[HSE06 ΔSCF on r2SCAN+rVV10 geometries] amorphous SiO2 with 4.1 Si-CH3 per nm², O atom (bonded to C and Hf; one of 4 alike) of intact adsorbed Hf(OEt)4, coverage 0.34 per nm² (remark: its lab check passed, but had no case like this; one small patch, and a learned potential made the glass): BE(O 1s) relative to E_vac of the surface prior to adsorption (single-line experimental calibration) = 535.69 eV, oxygen 1s core-electron binding energy shift (ΔCEBE) from the same level in the substrate = -1.59 eV
[PBEsol ΔSCF on r2SCAN geometries] baddeleyite-type HfO2, N_O-Ti_Hf pair, charge -1, on the O site with 4 Hf at 2.14 to 2.25 Å, atom: Ti with 1 N at 1.94 Å and 6 O at 1.96 to 2.35 Å, part of the defect (remark: such values missed their lab check, which had only other elements): Ti 2p core-level binding energy shift relative to substitutional Ti on the Hf site in charge state 0 = -0.88 eV